| Compound | Symmetry | System | Theory | Remark | top zone-centre optical mode [cm^-1] |
|---|---|---|---|---|---|
| orthorhombic palladium copper germanide Pd₃Cu₂Ge | Cmmm, no. 65 | uniaxial [010] strain of -2% | DFT (PBEsol) | without LO-TO splitting | 229 |